Calculated properties

At the PBEsol+DMFT level, O incorporated on the F sublattice in LiSrCuF6 in P312, no. 149 (sublattice concentration 1/18) shows a largest lasting moment of a d shell in the paramagnet of 1.798 μB and a largest instantaneous moment of a d shell of 1.845 μB.
At the HSE06 level, the RuPtZnAl(110) surface in F-43m, no. 216 (12.7 Å slab) (remark: doubtful: it includes the strain energy of another functional's geometry) shows a surface energy of 2.1 J/m².
At the r2SCAN level, Sr incorporated on the Ba sublattice in Ruddlesden-Popper Ba2SnO4 (sublattice concentration 1/10) shows a lattice constant a of 4.148 Å, a lattice constant c of 13.25 Å, a mean distance from the doped site to its 9 nearest neighbours of 2.800 Å and a change in volume per atom of -0.972 %.
At the LDA level, the MnPt2Al(110) surface in P4/mmm, no. 123 (16.1 Å slab) (remark: not the ground state) shows a net moment of 1.0 μB per atom.
At the optB88-vdW level, neutral N at an interstitial site in Sr4Ag in Pm-3m, no. 221 (periodic cell with 35 atoms) shows a density of states within about 0.4 eV of the Fermi level of 0.861 states/eV per atom.
At the PBEsol level, neutral Cu at an interstitial site in FrRuF6 in R-3m, no. 166 (relative to the pure elements, supercell of 24 atoms) shows a defect formation energy of 0.9 eV.
According to r2SCAN, the (010) surface of In2SnBr2I2 in C2/m (10.8 Å film) has an electron affinity of 4.0 eV.
According to vdW-DF-cx, the La3Pt4Ge2(010) surface in C2/m, no. 12 (4.3 Å slab) (remark: doubtful: it includes the strain energy of another functional's geometry) has a surface energy of 1.4 J/m².
According to N12-SX, BaCaB4F16 in C2/m has a calculated band gap of 10.5 eV.
According to HSE06, neutral antisite Sn on the Ga sublattice in ZnGaSnSb3 in Imm2, no. 44 (relative to the pure elements, supercell of 30 atoms) (remark: doubtful: it includes the strain energy of another functional's geometry) has a defect formation energy of 0.9 eV.
At the LAK level, Ca3HfPd4 in P4/mmm (remark: doubtful) shows a density of states within about 0.4 eV of the Fermi level of 0.481 states/eV per atom.
According to PBEsol, La2PdGa in P4/mmm, no. 123 has a lowest optical phonon at the zone centre (negative if imaginary) of 62.46 cm⁻¹.
According to r2SCAN, Cd incorporated on the Cr sublattice in Cr3Ge in Pm-3n, no. 223 (sublattice concentration 1/24) (remark: doubtful: it includes the strain energy of another functional's geometry) has a substitution energy of 2.8 eV.
According to HSE12s, Sr incorporated on the Ca sublattice in BaCaAg2Zn2 in C2/m, no. 12 (sublattice concentration 1/4) has a density of states within about 0.4 eV of the Fermi level of 0.595 states/eV per atom.
At the r²SCAN+rVV10 level, Zr5V2C2N5 in P1, no. 1 shows a density of states within about 0.4 eV of the Fermi level of 0.366 states/eV per atom.
According to r²SCAN+rVV10, Co2Zr2TiGe4 in Cm, no. 8 (remark: doubtful: it includes the strain energy of another functional's geometry) has an energy of formation of -0.6 eV per atom.
According to r²SCAN+rVV10, a neutral Te monovacancy (site 6 of 9) in ordered ZnS0.1Te0.9 in P1, no. 1 (relative to the pure elements, supercell of 40 atoms) has a defect formation energy of 3.4 eV.
At the HSE06 level, the (010) surface of Rb2In2As2O in C2/m (4.3 Å film) shows an ionization potential of 2.9 eV.
At the HSE06 level, the Ta2Nb2CN(11-20) surface in P3m1, no. 156 (6.2 Å slab) shows a calculated band gap of 0.0 eV.
At the vdW-DF2 level, Pb substituting for Nb in LiNbO2 in P63/mmc (1 in 8) (remark: doubtful: the moment doesn't fit the electron count, so bands are partly filled on this k-mesh) shows a net spin moment of the cell of 0.872 μB and a largest spin moment on one atom of 0.152 μB.
At the HSE06 level, the (010) surface of In3Ga2As3Sb2 in Imm2 (6.5 Å film) shows an electron affinity of 4.4 eV.
According to HSE06, Cu2SnS2Se in Cmc21 has a calculated smallest direct gap of 0.603 eV and a hole mass (harmonic mean over directions) of 0.278 m_e.
According to r2SCAN, Fe incorporated on the Al sublattice in HfZrInAl in P4mm, no. 99 (sublattice concentration 1/8) has a density of states within about 0.4 eV of the Fermi level of 0.662 states/eV per atom, a spin polarisation near the Fermi level of 7.24 % and a largest spin moment on one atom of 2.582 μB.
According to r²SCAN+SOC, KIrS2 in R3m (remark: doubtful: it includes the strain energy of another functional's geometry) has an energy of formation of -0.9 eV per atom.
At the DD-r²SCANH level, a neutral P vacancy (next to 3 Al and 1 Ga) in InGa2Al3P6 in P3m1 (48-atom cell) (remark: doubtful) shows a calculated widest gap near the Fermi level of 0.550 eV, a net spin moment of the cell of 0.500 μB and a largest spin moment on one atom of 0.051 μB.
According to PBEsol, neutral antisite Nb on the Mo sublattice in Ta6NbMo in Cmmm, no. 65 (relative to the pure elements, supercell of 32 atoms) has a defect formation energy of 0.3 eV.
According to r²SCAN+SOC, Os7Ru2As6 in R3, no. 146 has a density of states within about 0.4 eV of the Fermi level of 0.679 states/eV per atom.
At the r2SCAN level, the Mo2Rh2Pt5(100) surface in C2/m, no. 12 (4.1 Å slab) shows a density of states within about 0.2 eV of the Fermi level of 1.248 states/eV per atom.
At the HSE06 level, neutral antisite Co on the Cu sublattice in CoCuO3 in R-3, no. 148 (relative to the pure elements, supercell of 40 atoms) (remark: doubtful: it includes the strain energy of another functional's geometry) shows a defect formation energy of -11.6 eV.
According to HSE06, a neutral Au vacancy in HfPdAu2 in Pmmn (32-atom cell, from the pure elements) (remark: doubtful: it includes the strain energy of another functional's geometry) has a defect formation energy of 1.8 eV.
At the HLE16 level, the ordered Cd0.25Zn0.75Te(11-20) surface in R3m, no. 160 (4.4 Å slab) shows an ionization potential of 6.9 eV.
According to HSE06, Pb2UCoO6 in Fm-3m, no. 225 (remark: doubtful: it includes the strain energy of another functional's geometry) has an energy of formation of -1.8 eV per atom.